First-principles data

Compound  Symmetry  System  Theory  Result  lab value
Cd4SiSe6  Cc  -  r²SCAN+rVV10  density 5.52 g/cm^3; formation energy with respect to competing phases -15 meV per atom; E_coh 3.07 eV per atom  density = 5.5591 g/cm³ (α, monoclinic, calculated from lattice parameters, X-ray)
Mg₂ZnS₃  Cc, #9  -  r2SCAN  density 2.70 g/cm^3; formation energy with respect to competing phases 29 meV per atom; E_coh 3.70 eV per atom  -
LaNiSi3  I4mm  -  r2SCAN  density 5.52 g/cm^3; formation energy with respect to competing phases 1 meV per atom; E_coh 5.18 eV per atom; density of states at the Fermi level 0.21 per eV per atom  -
LaAl₅  Cmcm, #63  -  r2SCAN  density 3.71 g/cm^3; formation energy with respect to competing phases 41 meV per atom; E_coh 3.93 eV per atom; density of states at the Fermi level 0.43 per eV per atom  -
Nb₂Au  I4/mmm, #139  -  r2SCAN  density 11.82 g/cm^3; formation energy with respect to competing phases 199 meV per atom; E_coh 5.40 eV per atom; density of states at the Fermi level 1.08 per eV per atom  -
Be₁₅InSn₁₆P₃₂  P4̄, #81  -  r2SCAN  density 4.03 g/cm^3; formation energy with respect to competing phases 23 meV per atom; E_coh 3.70 eV per atom; density of states at the Fermi level 0.10 per eV per atom  -
Ge2Te3  P-31m  -  r²SCAN+D4  density 5.11 g/cm^3; formation energy with respect to competing phases 22 meV per atom  -
Zr₂Pd₂Au  Cmcm, #63  -  r2SCAN  density 10.74 g/cm^3; formation energy with respect to competing phases 37 meV per atom; E_coh 5.31 eV per atom; density of states at the Fermi level 0.57 per eV per atom  -
W15MoB16  C2  -  r2SCAN  density 15.19 g/cm^3; formation energy with respect to competing phases 14 meV per atom; E_coh 7.38 eV per atom; density of states at the Fermi level 0.38 per eV per atom  -
TaNiSi  Pnma  -  r²SCAN+rVV10  density 11.26 g/cm^3; formation energy with respect to competing phases -47 meV per atom; E_coh 6.75 eV per atom; density of states at the Fermi level 0.52 per eV per atom  -
Pb₉TiO₁₁  P1, #1  spin polarisation off  r²SCAN+rVV10  density 9.07 g/cm^3; E_coh 4.58 eV per atom  -
La₄PdCu₃  Pm, #6  -  r2SCAN  density 7.09 g/cm^3; formation energy with respect to competing phases 7 meV per atom; E_coh 4.27 eV per atom; density of states at the Fermi level 0.94 per eV per atom  -
La₂MoO₆  I4₁/acd, #142  -  r²SCAN+U  density 5.78 g/cm^3; formation energy with respect to competing phases -53 meV per atom  -
Ba₃InO  Pm3̄m, #221  -  r2SCAN  density 5.38 g/cm^3; formation energy with respect to competing phases -24 meV per atom; E_coh 3.67 eV per atom; density of states at the Fermi level 0.68 per eV per atom  -
CaPt  Cmcm, #63  -  r2SCAN  density 8.56 g/cm^3; formation energy with respect to competing phases 33 meV per atom; E_coh 4.82 eV per atom; density of states at the Fermi level 0.13 per eV per atom  -
CaLaN₄  C2, #5  -  r2SCAN  density 4.67 g/cm^3; formation energy with respect to competing phases 28 meV per atom; E_coh 5.01 eV per atom; density of states at the Fermi level 0.47 per eV per atom  -
arsenopyrite-type RuSbS  -  -  r2SCAN  density 7.63 g/cm^3; formation energy with respect to competing phases -40 meV per atom; E_coh 4.47 eV per atom  density = 7.76 g/cm³ (arsenopyrite type, 298 K, X-ray density)
YNbSi  P4/nmm  -  r2SCAN  density 5.57 g/cm^3; formation energy with respect to competing phases -37 meV per atom; E_coh 5.79 eV per atom; density of states at the Fermi level 0.35 per eV per atom  -
TbBi₃Se₆  P2₁/m, #11  -  r²SCAN+rVV10  density 7.39 g/cm^3; formation energy with respect to competing phases 21 meV per atom  -
lithiowodginite (LiTa₃O₈)  -  -  r²SCAN+rVV10  density 8.29 g/cm^3; formation energy with respect to competing phases -9 meV per atom; E_coh 7.20 eV per atom  -
LiSnTe₂  R3̄m, #166  -  r2SCAN  density 5.71 g/cm^3; formation energy with respect to competing phases 26 meV per atom; E_coh 2.90 eV per atom; density of states at the Fermi level 0.30 per eV per atom  -
wurtzite TlAs  -  -  r²SCAN+rVV10  density 7.67 g/cm^3; formation energy with respect to competing phases 124 meV per atom; E_coh 2.61 eV per atom; density of states at the Fermi level 0.02 per eV per atom  -
NaMo6Se8  R-3  -  r2SCAN  density 6.36 g/cm^3; formation energy with respect to competing phases 20 meV per atom; E_coh 4.38 eV per atom; density of states at the Fermi level 0.58 per eV per atom  -
CaPt₄Ga₂  I4/mmm, #139  -  r2SCAN  density 13.60 g/cm^3; formation energy with respect to competing phases 191 meV per atom; E_coh 5.02 eV per atom; density of states at the Fermi level 0.35 per eV per atom  -